Computed values

We ran r2SCAN meta-GGA on tetragonal AlBeCuTe₃ (I4̄2d, #122) and found that its electronic permittivity is 7.93, its lowest optical vibration at Γ is 45 cm⁻¹ and its highest vibration at Γ, with the longitudinal shift is 470 cm⁻¹.

When trigonal Al₂LaSi₂ (P3̄m1, #164) is calculated with GGA-PBEsol, the phonon-limited resistivity at 300 K along the best direction is 14.05 μΩ cm, the ratio of the highest to the lowest resistivity by direction is 4.71, the phonon-limited resistivity at 77 K by Ziman's formula is 2.57 μΩ cm, the rise of the phonon-limited resistivity with temperature at 300 K is 0.38 % per K, the Drude lifetime of the electrons at 300 K is 13.5 fs and the plasma energy in PBEsol is 4.37 eV.

We ran r²SCAN+rVV10 on Sc4OsCl4 (C2/c) and found that its density is 4.38 g/cm³, its energy above competing phases is -79 meV/atom and its cohesive energy is 5.15 eV/atom.

We ran HSE06 hybrid DFT on tetragonal thallium hexafluoroaluminate (Tl₃AlF₆) (I4/mmm, #139) and found that its formation energy is -2.5 eV/atom.

When hexagonal AlSrSi (P6₃/mmc, #194) is calculated with r2SCAN meta-GGA, the volume is 25 Å³/atom.

We ran Boltzmann equation in r²SCAN on orthorhombic ZnMgK₄O₄ (I222, #23) (temperature: 300) and found that its mean width of the phonons, as a share of their frequency, at 300 K by the Boltzmann equation in r2SCAN is 5.0 % and its share of the lattice thermal conductivity that is tunnelling between modes at 300 K by the Boltzmann equation in r2SCAN is 24 %.

When KMoON (P63mc) is calculated with r²SCAN+rVV10, the asymmetry η of the gradient at K is 0.00 and the quadrupole coupling of ³⁹K is 12.07 MHz.

When tetragonal LiRb₂SeI (P4/nmm, #129) is calculated with DD-r²SCANH with spin-orbit coupling, the computed band gap is 4.3 eV.